[r²SCAN] Ba1 La2 O7 Sc2 in #136: clamped-ion dielectric permittivity ε(∞) = 4.43, ε_ionic = 20.5, optical refractive index = 2.10, optical anisotropy Δn = 0.003, below-gap reflectance = 0.127, optical polarizability = 22.3 Å³ per formula unit